HSE12s predicts that TaNbS$_4$ in P-3m1 (+2% (0001) biaxial strain, out-of-plane dimension fixed) has a near-Fermi-level density of states (DOS, window half-width ≈ 0.4 eV) of 0.616 states/eV per atom.
GGA-PBEsol predicts that FePdP in P4/nmm (remark: doubtful: two programs disagree under PBEsol) has a net magnetization of 0.1 μB per atom.
PBEsol+SOC predicts that Y$_2$Ni$_3$MnGe$_4$ in P-4m2 has a near-Fermi-level density of states (DOS, window half-width ≈ 0.2 eV) of 0.556 states/eV per atom, a maximum atom-resolved spin moment of 2.543 μB and a largest orbital moment magnitude on any atom of 0.010 μB.
AM05 predicts that Ba$_2$FeBiO$_6$ in Fm-3m (remark: not the ground state) has a net magnetization of 0.3 μB per atom.
GGA-PBEsol predicts that IrCuO$_3$ in C2/m (remark: doubtful: the average over energy may be far from the value at the Fermi level itself, and can even change the other way) has a near-Fermi-level density of states (DOS, window half-width ≈ 0.2 eV) of 0.701 states/eV per atom.
vdW-DF-C09 predicts that Ca$_2$Al$_3$GaSe$_8$ in Pm (remark: doubtful: it includes the strain energy of another functional's geometry) has an enthalpy of formation of -1.2 eV/atom.
LDA gives Fe$_2$PdB$_2$ in P4/mbm a net magnetization of 0.6 μB per atom.
DSH predicts that CH3N3O2Se in P-1 has a calculated band gap E$_g$ of 7.1 eV.
GGA-PBEsol predicts that Y$_4$CoCuS$_2$ in Amm2 (+3% biaxial strain parallel to (001)) has a calculated band gap E$_g$ of 0.0 eV.
GGA-PBEsol gives LiNbRuSi in F-43m (remark: without LO-TO splitting) a highest Γ-point phonon frequency of 470 cm⁻¹.
SOGGA gives Cs$_2$Hg$_2$Br$_2$I$_3$Cl in Pm (ε_[001] = -0.8%, uniaxial) a m$_e$* of 0.56 mₑ.
r²SCAN predicts that CsMoSeO$_6$ in P312 has an enthalpy of formation of -1.5 eV/atom.
r²SCAN gives TaIr$_2$Al$_5$ in I4/mmm a near-Fermi-level density of states (DOS, window half-width ≈ 0.2 eV) of 0.130 states/eV per atom, a modulus of rigidity (Hill average) of 110.7 GPa, a Young's modulus E in the Hill approximation of 274.2 GPa, an elastic stiffness constant C$_{11}$ of 324.2 GPa, an elastic stiffness constant C$_{12}$ of 113.0 GPa and an elastic stiffness constant C$_{13}$ of 109.8 GPa.
M06-2X predicts that Al$_2$PSb in I-42d (uniaxially strained by -2.4% along [100], zero transverse strain) has a calculated band gap E$_g$ of 3.7 eV.
PET-OMat-S (machine-learned potential) gives Ni$_5$AlAs in P4/mmm an enthalpy of formation of -0.4 eV/atom.
mTASK predicts that AgCd$_2$AlSe$_4$ in Cm (remark: doubtful) has a directionally averaged hole effective mass (harmonic mean) of 0.714 mₑ.